r2SCAN molecular dynamics run on rearranged form of amorphous SiO2 with F, one impact of a neutral 15 eV Ar atom, incident along the normal, on a line that passes 0.56 Å from F 1.4 Å below the top and 0.92 Å from Si 2.3 Å below the top, slab at 0 K (remark: the total energy wasn't well conserved; one trajectory, not a mean; a learned potential made the glass) finished: greatest recoil energy of any of the slab's O atoms = 3.38 eV, greatest recoil energy of any of the slab's Si atoms = 0.93 eV, greatest recoil energy of any of the slab's F atoms = 8.81 eV